Computed values

Crystal & Symmetry & System & Functional & Remark & Result \\
\hline
AlZr$_2$O & P6$_3$/mmc & - & PBEsol & - & c$_{33}$ 235.0 GPa; c$_{44}$ 100.2 GPa; Poisson's ratio (Hill) 0.276; longitudinal wave velocity of the polycrystalline aggregate 6.532 km s⁻¹; isotropic aggregate V$_S$ 3.635 km s⁻¹; Debye temperature Θ$_D$ from the average sound velocity 481.1 K \\
TiAgAl2 & P-6m2 & - & WC & - & density of states within about 0.2 eV of the Fermi energy 0.460 states/eV per atom; ⟨v$_F$⟩ 3.903 10⁵ m/s \\
SnPt$_3$ & P6$_3$/mmc & on the lattice of Ni3Sn & r²SCAN & - & average nearest-neighbour interatomic distance 2.591 angstrom; average Pt-site bond length (12 nearest neighbors) 2.607 angstrom \\
YTi2N3 & I4/mmm & at 4.5 GPa & HSE06 & - & theoretical electronic band gap 0.00 eV \\
Hg$_2$Zn$_2$MgTe$_5$ & Imm2 & - & HSE06 & - & mass density 6.121 g/cc; average nearest-neighbour interatomic distance 2.733 angstrom; lattice constant a 4.499 angstrom; unit-cell edge length b 4.506 angstrom; c-axis length 31.96 angstrom; average Zn-site bond length (4 nearest neighbors) 2.687 angstrom \\
PdIrGe$_4$ & P4/mmm & - & BLYP & doubtful: it includes the strain energy of another functional's geometry & E$_{form}$ -0.07 eV per atom \\
SnInSb & P6$_3$mc & +1.2% uniaxial strain along [0001] & r²SCAN & - & density of states within about 0.2 eV of the Fermi energy 0.384 states/eV per atom; energy difference ΔE with respect to the unstrained lattice 0.644 meV atom⁻¹; uniaxial stress (tension positive) 0.472 GPa \\
Ga$_2$In$_3$P$_3$As$_2$ & Imm2 & +1% biaxial strain in the (001) plane & HSE06 & without LO-TO splitting & top zone-centre optical mode 345 cm-1 \\